{"compound": "FrPtIO6", "space_group": "P312, no. 149", "method": "r²SCAN", "calculated bandgap [eV]": 2.50}